First-principles data

tetragonal (P42/nmc) ZrO2 with Ca on 6.25% of the cation sites and compensating vacancies on 3.12% of the O sites (clamped to the polar phase's (111) plane at +2% biaxial strain, in its own lowest orientation, one quasi-random Zr30Ca2O62 cell) was studied in r2SCAN+rVV10 (remark: this method missed its lab check; the tetragonal cell is distorted, and is tetragonal only on average), where its energy relative to the monoclinic film equals -48.0 meV per formula unit. tetragonal (P42/nmc) HfO$_{2}$ co-doped with 6.25 at.% Al and 6.25 at.% Ta (cation basis) (lattice-matched to the polar phase's (001) plane under +2% biaxial strain, own minimum-energy orientation, cation disorder from a single Hf$_{28}$Al$_{2}$Ta$_{2}$O$_{64}$ SQS) was studied in r2SCAN (remark: the same calculation in r2SCAN+rVV10 missed its lab check; the tetragonal cell is distorted, and is tetragonal only on average), where its energy relative to the monoclinic film equals 93.7 meV per formula unit. Within r2SCAN+rVV10, tetragonal (P42/nmc) ZrO$_{2}$:Ga with Ga at a cation-site fraction of 12.5% and compensating V_O at an O-site fraction of 3.12% (lattice-matched to the polar phase's (111) plane under -2% biaxial strain, own minimum-energy orientation, cation disorder from a single Zr$_{28}$Ga$_{4}$O$_{62}$ SQS) (remark: this method missed its lab check; the monoclinic phase is strongly distorted; the tetragonal cell is distorted, and is tetragonal only on average) is found to have an energy relative to the monoclinic film of -62.4 meV per formula unit. antipolar orthorhombic (Pbca) HfO2 with Al on 12.5% of the cation sites and compensating vacancies on 3.12% of the O sites (clamped to the polar phase's (111) plane at +2% biaxial strain, in its own lowest orientation, one quasi-random Hf28Al4O62 cell) was studied in r2SCAN (remark: not checked against measurements; the monoclinic phase is strongly distorted), where its energy relative to the monoclinic film equals 54.2 meV per formula unit.